r2SCAN gives orthorhombic antiperovskite Ca₃SiO(100) surface in Pnma (Ca termination above CaSiO) (remark: The ionisation energy lies outside the usual range, so it may be wrong) a shift of the outer Ca atoms toward the vacuum, relative to the slab midplane of -0.35 Å. r²SCAN+rVV10 gives hexagonal CsMgBr₃(213̄0) surface in P6₃/mmc (a half layer of Br termination above Br (out of CsBr), Cs (out of CsBr), a half layer of Br and 2 Mg) a shift of the outer Br atoms toward the vacuum, relative to the slab midplane of -0.03 Å.